Boltzmann equation in PET-OMAD, on a structure that the potential relaxed and DFT didn't run on beta-gold monoselenide in C2/m, temperature: 300 (remark: without scattering by electrons) finished: mean lattice thermal conductivity at 300 K by the Boltzmann equation in a learned potential = 4.09 W/(m K), lattice thermal conductivity in its best direction at 300 K by the Boltzmann equation in a learned potential = 7.06 W/(m K), lattice thermal conductivity in its worst direction at 300 K by the Boltzmann equation in a learned potential = 1.26 W/(m K), ratio of the best direction's lattice thermal conductivity to the worst's at 300 K by the Boltzmann equation in a learned potential = 5.60, mean lattice thermal conductivity with one isotope of each element at 300 K by the Boltzmann equation in a learned potential = 4.15 W/(m K), lattice thermal conductivity along a at 300 K by the Boltzmann equation in a learned potential = 1.43 W/(m K)
r2SCAN+rVV10 run on Mg4CdSe5 in Cmc21 finished: shear modulus = 16 GPa, Young's modulus = 44 GPa
r2SCAN+rVV10 run on NaSrZrSbO6 in F-43m finished: calculated least direct gap = 4.51 eV
r2SCAN+U run on hexagonal Co3Li2NbO8 in P63mc finished: volume = 9.3 Å³/atom
r2SCAN+rVV10, Reuss's bound at 300 K run on cadmium telluride (CdTe) finished: Reuss bulk modulus at 300 K by r2SCAN = 42.0 GPa; vs observed: bulk modulus = 42.1 GPa
r2SCAN run on tetragonal Nb4Ta4Ti in I4/mmm, (301) slab finished: work function = 4.65 eV
Boltzmann equation in r2SCAN run on Mg2CdZnO4 in I-42m finished: share of the lattice thermal conductivity that is tunnelling between modes at 300 K by the Boltzmann equation in r2SCAN = 1.14 %, ratio of the best direction's lattice thermal conductivity to the worst's at 300 K by the Boltzmann equation in r2SCAN = 1.77, lattice thermal conductivity in r2SCAN at 300 K in the worst direction = 14.4 W/(m K), mean width of the phonons, as a share of their frequency, at 300 K by the Boltzmann equation in r2SCAN = 0.87 %, mean lattice thermal conductivity at 300 K by the Boltzmann equation in r2SCAN = 21.80 W/(m K)
HSE06 run on wurtzite GaN in P63mc finished: calculated band gap = 3.24 eV; vs observed: band gap = 3.4 eV (2H)